- tetragonal KAlF4 (space group I-4m2), [100]–[001] shear strain: +1.5%: r²SCAN+D4 mean electronic dielectric constant ε∞ 1.770
- trigonal BeZnS2 (space group P3m1): PBE+D3(BJ) mean electronic dielectric constant ε∞ 5.573